Q: What does r2SCAN meta-GGA give for K4Cu3FeF12 (space group Amm2)?
A: The maximum local spin moment is 4.230 μB.

Q: What does DFT (PBEsol) give for Al2 Fe1 Ru1 (space group P4/mmm, no. 123) (P = 2 GPa) (remark: doubtful)?
A: The maximum local spin moment is 0.847 μB.

Task: estimate the r2SCAN meta-GGA result for Ag1 Cs2 F6 Fe1 (space group P-3m1, no. 164).
Answer: maximum local spin moment 4.260 μB

Task: estimate the r2SCAN meta-GGA result for Mn5 O8 V1 (space group C2/m, no. 12).
Answer: maximum local spin moment 4.520 μB

Task: estimate the r2SCAN meta-GGA result for C2 Cu1 Fe1 O6 (space group R-3, no. 148) (-1.5% (0001) biaxial strain).
Answer: maximum local spin moment 1.413 μB

Q: What does DFT (PBE) give for NaCoCl3 (space group Cmcm) (+1.6% biaxial strain in the (001) plane, other dimensions held)?
A: The maximum local spin moment is 2.525 μB and the average in-plane normal stress (+ tensile, − compressive) is 1.350 GPa.

Task: estimate the r2SCAN meta-GGA result for Ag1 F4 O1 V1 (space group P2_1/c, no. 14).
Answer: maximum local spin moment 0.000 μB

Q: What does DFT-LDA give for Zn2NiO3 (space group P-3m1) (-1% biaxial strain in the (0001) plane)?
A: The maximum local spin moment is 1.478 μB.

Q: What does DFT (PBEsol) give for Li2MnV3O8 (space group R3m) (on the lattice of Li2MnNb3O8)?
A: The maximum local spin moment is 4.241 μB.

Q: What does mBJ give for CoCaCr4O8 (space group F-43m) (remark: not the ground state)?
A: The maximum local spin moment is 2.805 μB.

Task: estimate the DFT (PBE) result for As1 Li1 Mn1 O4 (space group I-4, no. 82) (uniaxial [001] strain of +1.6%, laterally clamped).
Answer: maximum local spin moment 4.426 μB, strain energy per atom 0.447 meV atom⁻¹ and uniaxial stress (+ tensile, − compressive) 1.006 GPa

Q: What does r2SCAN meta-GGA give for Co5 O8 Ru1 (space group Cm, no. 8)?
A: The maximum local spin moment is 2.630 μB.

Q: What does r2SCAN meta-GGA give for Co1 Li2 O4 Ti1 (space group P2/m, no. 10)?
A: The maximum local spin moment is 2.611 μB.

Q: What does DFT-LDA give for Ni (space group Fm-3m, no. 225) (antiferromagnetic order between adjacent (111) planes)?
A: The maximum local spin moment is 0.119 μB and the total energy minus that of the run with ferromagnetic starting moments is 49.97 meV per Ni atom.
When Ni (fcc, Fm-3m) is measured, the ordered moment is 0.6 μB (for Ni, 0 K, neutron diffraction).

Q: What does DFT-LDA give for Mn4 Se1 Te3 (space group P4mm, no. 99)?
A: The maximum local spin moment is 3.380 μB.

Q: What does HSE06@PBE give for Ag2 Cl6 Re1 (space group R-3, no. 148) (-1.6% (0001) biaxial strain)?
A: The maximum local spin moment is 2.130 μB.

Task: estimate the DFT (PBE) result for Cr6 Ga6 Zr1 (space group Immm, no. 71).
Answer: maximum local spin moment 0.030 μB

Q: What does DFT (PBE) give for Lu4MnGe8 (space group Pmm2)?
A: The maximum local spin moment is 2.170 μB.

Q: What does DFT (PBE) give for Cd1 Ni1 Pd2 (space group Pmm2, no. 25) (antiferromagnetic order between adjacent (001) planes)?
A: The maximum local spin moment is 0.380 μB.

Task: estimate the DFT (PBEsol) result for a freestanding sheet of Cr1 Ge1 Te3 (isotropic in-plane strain of +0.8%).
Answer: maximum local spin moment 3.000 μB, strain energy per atom 1.118 meV atom⁻¹ and average in-plane stress (tensile positive) 0.598 N/m

Task: estimate the HSE06 hybrid DFT result for O9 Ru1 Sr3 Zr2 (space group P4/mmm, no. 123).
Answer: maximum local spin moment 1.659 μB

Q: What does PBE+U give for Ba2YMn4O8 (space group Cmmm)?
A: The maximum local spin moment is 4.390 μB.

Task: estimate the DFT (PBE) result for BaFe2HfO6 (space group R3).
Answer: maximum local spin moment 3.738 μB

Q: What does DFT (PBEsol) give for GdZnPO (space group R-3m)?
A: The maximum local spin moment is 6.763 μB.

Task: estimate the DFT (PBE) result for cubic perovskite KMnF3 (FM spin arrangement).
Answer: maximum local spin moment 4.282 μB
As measured, KMnF3 (perovskite, Pm-3m) has an ordered moment of 5 μB (for Mn).

Task: estimate the r2SCAN meta-GGA result for Br2 Cu1 F1 V1 (space group P2/m, no. 10).
Answer: maximum local spin moment 2.074 μB

Task: estimate the DFT (PBEsol) result for Gd1 Tl1 Zn1 (space group P6_3/mmc, no. 194) (-0.8% (0001) biaxial strain).
Answer: maximum local spin moment 6.874 μB and average in-plane normal stress (+ tensile, − compressive) -1.116 GPa

Q: What does DFT (PBEsol) give for Mn1 S1 (space group Cmc2_1, no. 36) (+1.5% shear deformation between [100] and [010])?
A: The maximum local spin moment is 3.875 μB, the strain energy per atom is 0.168 meV atom⁻¹ and the shearing stress (τ) is 0.180 GPa.
Experimentally, unstrained Mn1 S1 (α, Fm-3m) has an ordered moment of 5 μB (for Mn, 4.2 K).

Task: estimate the DFT (PBE) result for hexagonal BaVSe3 (+2% (0001) biaxial strain) (remark: doubtful: the k-mesh, or the interpolation on it, may be too coarse).
Answer: maximum local spin moment 0.988 μB

Q: What does DFT (PBE) give for Ba2NdSbO6 (space group R-3) (-2.4% uniaxial strain along [0001])?
A: The maximum local spin moment is 2.969 μB.

Task: estimate the r2SCAN meta-GGA result for CrVO4 (space group P-421m) (+2.4% biaxial strain in the (100) plane).
Answer: maximum local spin moment 2.647 μB
In experiments on unstrained CrVO4 (Cmcm), the ordered moment is 2.1 μB (for Cr, 4.2 K).

Task: estimate the HSE06@PBE result for Br6 K3 Mo1 (space group Fm-3m, no. 225).
Answer: maximum local spin moment 2.345 μB